RPBE//rev-vdW-DF2 gives dissociation of adsorbed cyclo[CH2CH2CH2CH2CH2] into cyclo[CH2CH2CH2CH2CH]* and H* on Co/Si-terminated CoSi2(110) an energy of the transition state relative to the gas-phase reactant of 1.41 eV.
PBEsol ΔSCF on r2SCAN+rVV10 geometries gives an N atom (bonded to 2 C and Mg; accepting an H bond from O; one of 4 alike) of intact adsorbed bis(N,N'-diisopropylacetamidinato)magnesium on α-cristobalite SiO2(101) with 4.9 single silanols per nm² (coverage 0.61 per nm²) (remark: not checked against measurements; at best metastable, as a reacted form is lower) a core-level N 1s binding-energy shift (relative to N bonded to 2 C and Mg in gaseous Mg(iPr-amd)2) of 0.43 eV.
HSE06 ΔSCF on r2SCAN+rVV10 geometries predicts that an N atom (in C8H21N2Sn; bonded to 2 C and Sn, and to Zn of the surface; one of 2 alike) of the adsorbed product of the step O-H* + Sn(tBu)(NMe2)3 → O-Sn(tBu)(NMe2)2* + HNMe2 on hydroxylated wurtzite ZnO(0001), with 5.6 bridging OH per nm² (coverage 0.92 per nm²) (remark: its lab check passed, but had no case like this; the slab has an unscreened polarization field; the slab's own field lowers the top's lines by roughly 0.2 eV against the substrate's; the product may have lower forms) has a core-level N 1s binding energy (from the vacuum level of the adsorbate-free surface, calibrated to one measured line) of 401.49 eV.
PBE0-D3(BJ)/SMD//B3LYP-D4 with no outer waters predicts that the aqueous equilibrium [Ce(H2O)8]³⁺ + CHO2⁻ ⇌ [Ce(CHO2)(H2O)7]²⁺ + H2O (ligand, in any protonation state: formate) (remark: the same calculation in ωB97M-V/SMD missed its lab check; the method's mean absolute error on like measurements is 10.0 log units) has a log10 of the binding constant at 25 °C of 6.1.
PBE0-D3(BJ) on r2SCAN+rVV10 geometries gives the reaction Si-H + H2 → Si-H + H2 of one molecule with one Si-H bond in amorphous hydrogenated silicon-rich nitride (SiN:H) with 13 atomic percent hydrogen (simulation cell Si52N56H16) (reaction at the bond whose TS lies lowest of those examined) (remark: barely checked against measurements; the glass is a bond-switching model; probably about 0.2 eV too low, to judge by coupled cluster on molecules) an activation barrier (from the molecule's lowest state beside the bond) of 1.92 eV.
G0W0@ωB97X-D3(BJ)//ωB97X-D3(BJ) predicts that gaseous CoClBr2 (name: dibromochlorocobalt) (remark: not checked against measurements) has a binding energy of occupied level 7 (counted from the highest, with levels of like energy grouped) of 11.6 eV, a binding energy of occupied level 8 (counted from the highest, with levels of like energy grouped) of 11.7 eV, a binding energy of occupied level 9 (counted from the highest, with levels of like energy grouped) of 12.2 eV, a binding energy of occupied level 10 (counted from the highest, with levels of like energy grouped) of 12.2 eV, a binding energy of occupied level 11 (counted from the highest, with levels of like energy grouped) of 12.2 eV and a binding energy of occupied level 12 (counted from the highest, with levels of like energy grouped) of 12.4 eV.
harmonic transition-state theory on rev-vdW-DF2 predicts that the reaction Ru(C2H5)Cp(CO)2* → RuCp(CO)2* + C2H5* on Ru(10-15) (remark: this method missed its lab check on barriers; an adsorbate's ring lies on the surface, and has nearly left its metal) has a log10 of the backward rate constant in s⁻¹ (300 °C, per site at unit coverages) of -14.0.
r2SCAN meta-GGA gives an O atom (bonded to 2 In, 1 Ga and 1 Zn; 2.46 Å from the defect) at an O vacancy with two H 2.1 and 4.1 Å away (charge +2; as one H on metal and a hydroxyl; the missing O was bonded to 1 In and 2 Ga; the metals nearest to the vacant site are Ga at 2.4 Å, In at 2.5 Å, Ga at 2.6 Å, In at 3.2 Å and In at 3.3 Å) in amorphous 3:2:1 indium-gallium-zinc oxide (remark: not checked against measurements; a learned potential made the glass; without the cell's charged background, about 0.2 eV higher per unit of positive charge; with the core hole its sign may differ) an initial-state O 1s binding-energy shift (relative to its element's mean in the defect-free film) of 0.38 eV and an initial-state O 1s binding-energy shift (relative to the same atom without the defect) of 0.42 eV.
r2SCAN on r2SCAN+rVV10 geometries predicts that a surface N atom (bonded to 3 Al, and to Ti of the adsorbate; 0.1 Å above the adsorbate-free surface's top heavy atom) beside the adsorbed product of the step TiCl4 → TiCl3* + Cl* on clean (10-10) surface of AlN (surface coverage 1.08 nm⁻²) (remark: the product may have lower forms) has a Bader charge of N (ground state) of -2.21 e and a Bader charge of N (with the core hole, counting its charge) of -1.69 e.
r2SCAN meta-GGA predicts that an O atom (bonded to 1 In and 2 Ga; 2.69 Å from the defect) at an O vacancy with one H 2.0 Å away (charge -1; as H on metal; the missing O was bonded to 1 In and 2 Ga; the metals nearest to the vacant site are Ga at 1.5 Å, In at 1.6 Å, Ga at 2.3 Å, Ga at 3.3 Å and Zn at 3.6 Å) in amorphous 1:4:1 indium-gallium-zinc oxide (remark: not checked against measurements; a learned potential made the glass; metals trap two of the electrons, and in HSE06 such forms are almost never as stable as charge +1; without the cell's charged background, about 0.2 eV higher per unit of positive charge; with the core hole its sign may differ) has an initial-state O 1s binding-energy shift (relative to its element's mean in the defect-free film) of 0.17 eV and an initial-state O 1s binding-energy shift (relative to the same atom without the defect) of -0.08 eV.
r2SCAN meta-GGA gives vacancy-mediated Y diffusion in hexagonal WC in P-6m2 (on the W sublattice, in a pair with one W vacancy) (remark: this method missed its lab check; may not be converged with the cell's size) an activation energy of diffusion at a fixed vacancy concentration of 2.79 eV.
r2SCAN meta-GGA predicts that Ar_i at the core of the undissociated 60° dislocation in cubic Si in Fd-3m (Burgers vector 1/2⟨110⟩, line along ⟨110⟩, glide plane (111), core structure: glide set, with a 5/7 ring and its core atoms paired along the line, one defect per 15.4 Å of line) (remark: not checked against measurements) has a transition level above the bulk valence band (+1/0, in the bulk) of 0.21 eV and a transition level above the bulk valence band (0/-1, in the bulk) of 0.75 eV.
LAK on r2SCAN geometries predicts that Cd-doped SiGe (F-43m, 6.25% of Ge sites substituted, 1.5×10²¹ cm⁻³) (neutral dopants arranged periodically in an ordered alloy, fixed undoped r2SCAN cell, without spin-orbit interaction) (remark: not checked against measurements) has a Fermi level below the valence band edge (undoped host with as many holes in rigid bands) of 0.660 eV and a density of states at the Fermi level (undoped host with as many holes in rigid bands) of 7.8e+21 per eV per cm³.
r2SCAN+rVV10//rev-vdW-DF2 predicts that the reaction SiHBr3* → SiHBr2* + Br* on Si/Ti-terminated C54-TiSi2(131) (axes a < b < c) (remark: not checked against measurements) has a reaction energy (each species adsorbed separately) of -2.33 eV.
r2SCAN meta-GGA predicts that F on O's site in amorphous InGaZnO4 (charge +1, as a fluoride ion, with F bonded to Ga at 1.87 Å, Zn at 2.18 Å, In at 2.29 Å) (remark: a learned potential made the glass) has a highest harmonic wavenumber of the defect's atoms, with the host held of 481 cm-1 and a Bader charge of that F of -0.80 e.
PBEsol on r2SCAN+rVV10 geometries gives bulk body-centred tetragonal (P42/mnm) GaN (remark: not checked against measurements) an energy relative to the bulk wurtzite (P63mc) phase of 114.1 meV per cation.
r2SCAN meta-GGA gives bulk AlP (F-43m) in which 3.12% of the aluminum sites are occupied by beryllium (impurity density 7.6×10²⁰ cm⁻³) (neutral dopants in a periodic supercell, undoped r2SCAN lattice parameters) (remark: not checked against measurements) a mean linear lattice strain if the cell were freed of -0.248 %, a linear lattice strain per dopant density of -3.27 Å³ and a theoretical change in the band gap from the dopants' lattice strain alone of -0.013 eV.
HSE06 hybrid DFT predicts that interstitial H near the a-Al2O3/a-SiO2 interface (within amorphous Al2O3, 2.6 Å off interface 1, attached to 1 O in charge state q = +1, to 2 Al in charge state q = -1) (remark: one site in one model; its depth differs with its charge) has a net spin moment (charge state -1) of 0.00 μB, a length of the H atom's shortest bond, to Al (charge state -1) of 1.666 Å and an intrinsic atomic orbital (IAO) charge of the H atom (charge state -1) of -0.25 e.
r2SCAN+rVV10 with HSE06 band edges predicts that a substitutional Fe impurity at the Al site (Fe(Al)) in cubic ordered AlSb0.75As0.25 in P-43m (alloy with ordered site occupancies) (remark: this method missed its lab check on levels) has a zero phonon line (hole capture at charge -1) of 0.82 eV, a relaxation energy (hole capture at charge -1) of 0.06 eV and an emission width at 300 K (hole capture at charge -1) of 0.13 eV.
DFT (PBEsol) predicts that the band of the bend of CH bonded to two C and Pt (mixed with the C-C stretch of CH bonded to two C and Pt; the highest in wavenumber of 4 such; one mode per cell) at the reacting site after the step Pt(MeCp)Me3 → Pt(MeCp)Me2* + Me* on bare Ir(111) (1.0 nm² cell) (remark: such values missed their lab check in r2SCAN+rVV10; other bonds also changed, which the equation doesn't show; the product may have lower forms) has a harmonic wavenumber of 1310 cm-1.
rev-vdW-DF2 predicts that the reaction Ti(CH3)(NH2)Cp2* + H* → Ti(NH2)Cp2* + CH4* on N/Ti-terminated TiN(100) has a Ti-C distance in the transition state (breaking bond) of 2.86 Å, a C-H distance in the transition state (forming bond) of 1.55 Å, a magnitude of the transition state's imaginary frequency (rigid slab) of 1177 cm-1, a net Bader charge on the adsorbate in the transition state of -0.16 e and a zero-point correction to the forward barrier of -0.01 eV.
HSE06 hybrid DFT predicts that a Mn interstitial (Mn(i)) in zincblende BAs (remark: a lower state may be missing; less sure for a partly filled d or f shell; a charge may not be stable; this method missed its lab check) has a transition level above valence band (+2/+1) of 0.28 eV, a transition level below conduction band (+2/+1) of 1.55 eV, a transition level above valence band (0/-1) of 1.79 eV and a transition level below conduction band (0/-1) of 0.04 eV.
HSE06 hybrid DFT predicts that C on O's site next to Sr on Hf's site in HfZrO4 in Pc (polar orthorhombic phase, Hf and Zr in alternate (001) planes, charge +1, spin 1/2, on the O site with 2 Hf and 2 Zr at a mean 2.19 Å, about C1 symmetry, nucleus: Zr with 6 O at 2.03 to 2.31 Å and 1 C at 2.28 Å, 2.28 Å from the atom with the most spin) (remark: this charge is never the stable one; the isotropic part is numerically unsure by about 3 MHz; the isotropic part lacks core polarization) has a principal ⁹¹Zr hyperfine value (smallest in size) of -7.40 MHz, a principal ⁹¹Zr hyperfine value (middle in size) of -12.4 MHz and a principal ⁹¹Zr hyperfine value (largest in size) of -46.7 MHz.
r2SCAN ΔSCF predicts that a Zn atom (with a share of the trapped electrons; neighbours O at 2.01, 2.02 and 2.05 Å; nearest metal In at 2.70 Å; 1.18 Å from the defect) at an O vacancy (charge 0; the missing O was bonded to 2 In and 1 Zn; nearest metals Zn at 1.2 Å, In at 1.9 Å, In at 2.1 Å, Zn at 3.2 Å and Zn at 3.4 Å) in amorphous In-Zn-O with In:Zn = 1:3 (remark: not checked against measurements; a learned potential made the glass) has a core-level Zn 2p binding-energy shift (relative to its element's mean in the defect-free film) of 0.54 eV.
DFT-LDA gives wurtzite ZnS alloyed with Mg at 50% of the cation sites (fully relaxed, single Zn24Mg24S48 SQS, single domain) (remark: not checked against measurements) a piezoelectric constant d33 of 7.0 pm/V, a piezoelectric constant d31 of -3.5 pm/V, a piezoelectric constant d15 of -8.2 pm/V and a piezoelectric constant d33,f of a clamped film (along c) of 4.01 pm/V.
DFT (PBEsol) gives zinc blende AlN with Sr on 4.17% of the cation sites and Hf on 4.17% of the cation sites (stress-free, one quasi-random Al44Sr2Hf2N48 cell) (remark: not checked against measurements) a lattice constant a of 4.445 Å.
r2SCAN meta-GGA gives an O atom (bonded to 4 In; 2.83 Å from the defect) at an O vacancy holding one H (charge +1; as H on metal; the missing O was bonded to 4 In; nearest metals In at 1.9 Å, In at 2.3 Å, In at 2.6 Å, In at 2.8 Å and In at 3.3 Å) in amorphous In-Ga oxide (In:Ga = 3:1) (remark: such values missed their lab check; a learned potential made the glass; the sign means little, as η is near 1) a quadrupole coupling C_Q of ¹⁷O of 3.41 MHz and a field-gradient asymmetry η of 0.96.
r2SCAN+rVV10 predicts that a short-circuited Ru(0001)/HfO2(111)/Ru(0001) capacitor with a polar Pca2_1 film (6 cation planes thick, hcp Ru strained to fit the film, abrupt single-domain model, polarization counted from cubic fluorite, with 1/2 O removed and 1/2 F added for each outermost cation at its top interface, polarized toward the top interface, at the interface that the polarization points toward) (remark: not checked against measurements) has a greatest height of the film's O beyond its outermost cations of 0.72 Å.
r2SCAN ΔSCF predicts that an In atom (neighbours O at 2.05, 2.09, 2.10, 2.14 and 2.40 Å; nearest metal Zn at 2.95 Å; 3.5 Å from the defect) at interstitial H (charge +1; as a hydroxyl; nearest metals Zn at 2.4 Å, In at 2.6 Å, In at 2.8 Å, In at 2.8 Å and In at 3.4 Å) in amorphous In-Zn-O with In:Zn = 2:1 (remark: not checked against measurements; a learned potential made the glass; includes a lasting rearrangement of the glass; without the cell's charged background, about 0.2 eV higher per unit of positive charge) has a core-level In 3d binding-energy shift (relative to its element's mean in the defect-free film) of 0.16 eV.
LAK on r2SCAN geometries predicts that an O atom (neighbours Ga at 1.84 Å (which has 3 O), Ga at 1.94 Å (5 O), Zn at 2.12 Å (4 O); 2.99 Å from the defect) at an O vacancy (charge +1; the missing O was bonded to 3 Ga and 1 Zn; nearest metals Ga at 1.7 Å, Ga at 1.9 Å, Ga at 2.3 Å, Zn at 2.4 Å and Ga at 3.1 Å) in amorphous Ga-Zn-O with Ga:Zn = 1:2 (remark: not checked against measurements; a learned potential made the glass; this form is never the stable one in HSE06) has an isotropic ¹⁷O hyperfine coupling of -27.1 MHz, a principal ¹⁷O hyperfine value (smallest in size) of -16.6 MHz, a principal ¹⁷O hyperfine value (middle in size) of -17.2 MHz and a principal ¹⁷O hyperfine value (largest in size) of -47.4 MHz.
DFT (PBEsol) predicts that polar o-HfO2 with 6.25% of the cations replaced by Sn ((111) film, in-plane biaxial strain 0%, a single quasi-random Hf30Sn2O64 configuration, best (lowest) unconstrained path found for reversing P in 32 f.u.) (remark: not checked against measurements) has a switching barrier of 51.7 meV per formula unit.
PBEsol ΔSCF on r2SCAN geometries gives a Zn–Ga defect pair (Zn(Ga)–Ga(i)) in beta-Ga2O3 (charge +2, on the Ga site with 4 O at 1.84 to 1.87 Å, atom: O with 3 Ga at 1.87 to 2.18 Å and 1 Zn at 2.00 Å, 2.0 Å from the defect) (remark: such values missed their lab check) a core-level O 1s binding-energy shift (relative to the same site in the perfect crystal) of 0.89 eV and a core-level O 1s binding-energy shift (relative to the mean over O's sites in the perfect crystal) of 0.67 eV.